Computed values

Crystal	Symmetry	Case	Theory	Remark	EA [eV]
double perovskite MoNiSr₂O₆	No. 87	(100) surface plane, 5.6 Å thick	GGA-PBE	not the ground state	3.53